1. Ba₂Sr₂Bi₂S (I4/mmm, tetragonal): r²SCAN+rVV10 (remark: has imaginary modes) wavenumber of the most imaginary phonon mode -30 cm^-1, highest phonon frequency ω_max 338 cm^-1, highest LO phonon frequency at Γ 338 cm^-1
2. La6CrO12 (R-3): DFT-r2SCAN (remark: has imaginary modes) wavenumber of the most imaginary phonon mode -78 cm^-1, highest phonon frequency ω_max 651 cm^-1
3. BaV₂O₆ (C2/m, monoclinic): DFT-r2SCAN (remark: has imaginary modes) wavenumber of the most imaginary phonon mode -34 cm^-1, highest phonon frequency ω_max 1040 cm^-1, highest LO phonon frequency at Γ 1038 cm^-1
4. Sr₂RhO₄ (I4/mmm, tetragonal): DFT-r2SCAN (remark: has imaginary modes) wavenumber of the most imaginary phonon mode -137 cm^-1
5. TiW₃N₄ (Pm3̄m, cubic): DFT-r2SCAN (remark: has imaginary modes) wavenumber of the most imaginary phonon mode -367 cm^-1, highest phonon frequency ω_max 604 cm^-1
6. BiMnGeO₅ (C2/c, monoclinic): r²SCAN+U (remark: has imaginary modes) wavenumber of the most imaginary phonon mode -52 cm^-1, highest phonon frequency ω_max 813 cm^-1, highest LO phonon frequency at Γ 804 cm^-1
7. NH₄VO₃ (Pbcm, orthorhombic): r²SCAN+rVV10 (remark: has imaginary modes) wavenumber of the most imaginary phonon mode -56 cm^-1, highest phonon frequency ω_max 3428 cm^-1, highest LO phonon frequency at Γ 3428 cm^-1
8. double perovskite LiSr₂ReO₆ (Fm3̄m, cubic): DFT-r2SCAN (remark: has imaginary modes) wavenumber of the most imaginary phonon mode -112 cm^-1, highest phonon frequency ω_max 852 cm^-1
9. Ca3Cr2O8 (C2): r²SCAN+U (remark: has imaginary modes) wavenumber of the most imaginary phonon mode -60 cm^-1, highest phonon frequency ω_max 955 cm^-1, highest LO phonon frequency at Γ 941 cm^-1
10. Ag2VF8 (C2/m): r²SCAN+rVV10 (remark: has imaginary modes) wavenumber of the most imaginary phonon mode -66 cm^-1
11. Ba3CaRu2O9 (P63/mmc): DFT-r2SCAN (remark: has imaginary modes) wavenumber of the most imaginary phonon mode -22 cm^-1, highest phonon frequency ω_max 798 cm^-1
12. GaSnSe3 (Cmc21): r²SCAN+rVV10 (remark: has imaginary modes) wavenumber of the most imaginary phonon mode -18 cm^-1, highest phonon frequency ω_max 262 cm^-1
13. As₂TeSe₂ (R3m, rhombohedral): r²SCAN+rVV10 (remark: has imaginary modes) wavenumber of the most imaginary phonon mode -32 cm^-1, highest phonon frequency ω_max 236 cm^-1
14. SiTeSe (C2/m, monoclinic): r²SCAN+rVV10 (remark: has imaginary modes) wavenumber of the most imaginary phonon mode -31 cm^-1, highest phonon frequency ω_max 519 cm^-1
15. RbLi(BH₄)₂ (Cmc2₁, orthorhombic): DFT-r2SCAN (remark: has imaginary modes) wavenumber of the most imaginary phonon mode -77 cm^-1, highest phonon frequency ω_max 2473 cm^-1, highest LO phonon frequency at Γ 2467 cm^-1
16. AgVO2(SeO3) (Pbcm): DFT-r2SCAN (remark: has imaginary modes) wavenumber of the most imaginary phonon mode -194 cm^-1, highest phonon frequency ω_max 1056 cm^-1, highest LO phonon frequency at Γ 1017 cm^-1
17. RbAu2As (Cmcm): r²SCAN+rVV10 (remark: has imaginary modes) wavenumber of the most imaginary phonon mode -20 cm^-1, highest phonon frequency ω_max 274 cm^-1, highest LO phonon frequency at Γ 274 cm^-1
18. Cs₃TlF₆ (I4/mmm, tetragonal): DFT-r2SCAN (remark: has imaginary modes) wavenumber of the most imaginary phonon mode -112 cm^-1, highest phonon frequency ω_max 482 cm^-1
19. AgRh(SO₄)₂ (C2/m, monoclinic): DFT-r2SCAN (remark: has imaginary modes) wavenumber of the most imaginary phonon mode -35 cm^-1, highest phonon frequency ω_max 1270 cm^-1
20. YMnCrO₆ (P3̄1c, trigonal): r²SCAN+U (remark: has imaginary modes) wavenumber of the most imaginary phonon mode -200 cm^-1, highest phonon frequency ω_max 743 cm^-1
21. Ba2La2NiW2O12 (R-3m): r²SCAN+U (remark: has imaginary modes) wavenumber of the most imaginary phonon mode -173 cm^-1, highest phonon frequency ω_max 862 cm^-1, highest LO phonon frequency at Γ 858 cm^-1
22. SbPO₄ (P2₁/m, monoclinic): r²SCAN+rVV10 (remark: has imaginary modes) wavenumber of the most imaginary phonon mode -43 cm^-1, highest phonon frequency ω_max 1193 cm^-1, highest LO phonon frequency at Γ 1193 cm^-1
23. Y3Mg2Sb3O14 (R-3m): DFT-r2SCAN (remark: has imaginary modes) wavenumber of the most imaginary phonon mode -108 cm^-1, highest phonon frequency ω_max 833 cm^-1
24. Mg₃PN (R3̄c, rhombohedral): DFT-r2SCAN (remark: has imaginary modes) wavenumber of the most imaginary phonon mode -46 cm^-1, highest phonon frequency ω_max 637 cm^-1, highest LO phonon frequency at Γ 637 cm^-1